Formula & Symmetry & System & Functional & Remark & Result \\
\hline
monoclinic ZrO2 & P21/c & C on Zr's site, with the pure elements as reservoirs & hybrid DFT (HSE06) & a hybrid suits this metal reservoir poorly; not checked against measurements & ΔHf (EF = E_VBM + Eg/2) 8.68 eV; energetically most favorable charge state, Fermi level halfway between VBM and CBM 0.00 e; defect formation energy of the 0 charge state for EF at the valence band edge 8.68 eV; defect formation energy of the -2 charge state for EF at the valence band edge 18.16 eV \\
bare (100) face of MgO & - & surface Mg atom (bonded to H and 5 O; level with the adsorbate-free surface's top heavy atom; one of 2 alike) beside intact adsorbed SiH3(NiPr2), coverage 0.71 per nm² & r2SCAN ΔSCF on r2SCAN+rVV10 geometries & its lab check passed, but had no case like this & ΔBE(Mg 2p3/2) vs. the substrate peak 0.45 eV; initial-state contribution to the Mg 2p3/2 core-level shift relative to the substrate peak 0.38 eV; final-state contribution to the Mg 2p3/2 core-level shift relative to the substrate peak 0.07 eV \\
hydrogenated amorphous silicon carbide (SiC:H) with 42% H (modelled as Si40C44H60) & - & one He atom, at one cell's bottleneck, in a ring of 9 Si and 9 C atoms, centred 1.66 Å from the nearest atom of the undisturbed glass, closest contact He to H 1.94 Å & transition-state theory on r2SCAN+rVV10 & not checked against measurements; the glass is a bond-switching model; uncertain by an order of magnitude or more; a real film may be far more permeable & cell-specific log10 permeability (mol/(m s Pa), dilute gas, T = 25 °C) -23.6; cell-specific log10 permeability (mol/(m s Pa), dilute gas, T = 200 °C) -19.8; cell-specific log10 permeability (mol/(m s Pa), dilute gas, T = 400 °C) -17.8 \\
extra aluminum atom in a low-density model of amorphous SiO₂ & - & charge 0, mean over cells & r2SCAN+rVV10 on r2SCAN geometries & not checked against measurements; the glass is a bond-switching model & Em (10 Å, from lowest-energy site) 2.29 eV \\
SiH₃F* dissociation to SiH₃* + F* at the (110) surface of molybdenum & - & - & harmonic transition-state theory on r2SCAN+rVV10//rev-vdW-DF2 & the same calculation in rev-vdW-DF2 missed its lab check on barriers; it probably has a faster way to split & log10(k1/s⁻¹), forward step, T = 200 °C -3.2; log10(k1/s⁻¹), forward step, T = 300 °C -0.4; log10(k1/s⁻¹), forward step, T = 400 °C 1.5; common logarithm of the rate constant of the back reaction in s⁻¹ per site, at 300 °C and unit coverages 0.4; log10 of the fraction of gas-phase collisions with the surface that lead to reaction at 300 °C 0.0 \\
pair of neutral Ti and Cs atoms in vacuum & - & lowest electronic state found, head-on collision, by centre-of-mass energy & scalar-relativistic MP2 & not checked against measurements & r_min(E = 3 eV) 2.113 angstrom; r_min(E = 10 eV) 1.778 angstrom; r_min(E = 30 eV) 1.478 angstrom; r_min(E = 100 eV) 1.154 angstrom; r_min(E = 300 eV) 0.878 angstrom; r_min(E = 1000 eV) 0.616 angstrom \\
Cu2O(100) with 5.6 bridging OH per nm² (a model of copper's native oxide) & - & inhibitor layer of ethanol (bound by EtOH + OH* → C2H5O* + H2O), 1.43 nm² cell & r2SCAN+rVV10 & this method missed its lab check on layers' densities and losses & full-layer coverage, until sites run out or further molecules gain over 0.5 eV less than the first 5.6 molecules per nm² \\
HfZrO₄ & No. 65 & Zr-site In & hybrid DFT (HSE06) & - & In–O nearest-neighbour bond length for charge +1 2.04 angstrom; In displacement from the ideal lattice site, charge state +1 0.33 angstrom; In–O nearest-neighbour bond length for charge 0 2.12 angstrom; In displacement from the ideal lattice site, charge state 0 0.11 angstrom; In–O nearest-neighbour bond length for charge -1 2.15 angstrom; In displacement from the ideal lattice site, charge state -1 0.00 angstrom \\
Ta₃N₅ in the amorphous state & - & reaction Ta-N + H2O → Ta-OH + H-N of one molecule with one Ta-N bond, at one 1.93 Å bond picked for a low transition state and for a low product, with the attacked Ta bonded to 6 N, and the leaving N to 2 Ta at an angle of 145° to the bond & PBE0-D3(BJ) on r2SCAN+rVV10 geometries & the same calculation in r2SCAN+rVV10 missed its lab check on reaction energies; a learned potential made the glass; other bonds change too; the search is unsure in glasses with a metal; the attacked bond doesn't fully break & ΔE_rxn (vs. free molecule + empty glass, negative = favourable) -1.50 eV \\
wurtzite BeO & No. 186 & Be-site Zr & DD-RSH-CAM & - & zero-phonon line energy E_ZPL for capture of a hole by the defect with charge +1 6.38 eV; reorganization energy for hole capture by the q = +1 defect 1.24 eV; average phonon energy ⟨ħω⟩ for hole trapping at a defect of charge +1 105 meV; Huang–Rhys factor (lower bound) for hole capture in the +1 charge state 11.9; classical barrier height Eb for nonradiative h⁺ capture at q = +1 5.29 eV; emission maximum assuming radiative hole capture by a center of charge +1 5.13 eV \\
polar orthorhombic ZrO₂ whose cation sites are 6.25% Al and 3.12% Si, with 1.56% of the O sites vacant to compensate & - & stress-free, one quasi-random Zr29Al2SiO63 cell & DFT (PBEsol) & not checked against measurements; the polar phase is strongly distorted & a 5.243 angstrom; b-axis lattice parameter 5.007 angstrom; c 5.048 angstrom \\
gaseous IrO2 & - & name: iridium dioxide & ωB97M-V//ωB97X-D3(BJ) & - & contribution of iridium 6s atomic orbitals to the molecular orbital holding the excess electron in the relaxed anion 58 %; contribution of iridium 5d atomic orbitals to the molecular orbital holding the excess electron in the relaxed anion 32 %; contribution of oxygen 2p atomic orbitals to the molecular orbital holding the excess electron in the relaxed anion 10 %; excess-electron orbital RMS radius (optimised anion) 1.6 angstrom \\
iodine transfer to the surface (TiI₄* → TiI₃* + I*) on Si-terminated C54-TiSi₂(111) with an initial Ti adatom density of 17.6 nm⁻² & - & 1.36 nm² cell & r2SCAN+rVV10//rev-vdW-DF2 & the same calculation in rev-vdW-DF2 missed its lab check on clean surfaces' barriers; the clean surface's value is doubtful & ΔΔE_TS (covered − clean, each vs. gas phase) -5.19 eV \\
bcc W(110) / C11b WSi2(110) junction & - & listed from the bottom up, matched at 10:4 surface cells, strained by up to 0.5%, each crystal's close-packed rows turned from the last one's by 5° & RPBE & the same calculation in r2SCAN missed its lab check; an idealized interface & work of adhesion between bottom W and top WSi₂ 4.14 J/m² \\
a free-standing (111) film of 2 cation layers cut from monoclinic (P21/c) HfO2 & - & bare & one-shot HSE06 on r2SCAN+rVV10 orbitals and geometries & not checked against measurements; the k-mesh can miss a band edge & electron affinity (EA) based on the bulk conduction band edge, averaged over the top and bottom surfaces 2.33 eV \\
gaseous RuI2(CO) & - & name: carbonyldiiodoruthenium & r2SCAN-D4//ωB97X-D3(BJ) & the singlet is spin-contaminated, so the true gap may differ much & electronic energy difference (singlet minus triplet) 0.14 eV \\